{"compound": "ZrGa2Ge", "space_group": "I4/mmm", "method": "PBEsol", "computed bandgap [eV]": 0.0}
{"compound": "orthorhombic ScPdIn", "space_group": "Cmcm, No. 63", "method": "LDA", "D(E) averaged from about 0.2 eV below to about 0.2 eV above EF [states/eV per atom]": 0.495}